plasma-free ALD of W metal on W(110) with WOF$_4$ and cyclohexa-1,3-diene, doses: 10 Pa for 2 s then 100 Pa for 10 s, with 5 s purges, chd: 1,3-cyclohexadiene | a mean-field microkinetic model on optB88-vdW//rev-vdW-DF2 (worse than guessing on published processes) (remark: this model missed its lab check; saturation is unsure, as dense layers rebuild the surface; no growth of W; that may be false, as this functional puts deposition too far uphill) | net W growth per cycle (100 °C): 0.00 atoms/nm² | net W growth per cycle (300 °C): 0.00 atoms/nm² | net W growth per cycle (400 °C): 0.010 atoms/nm²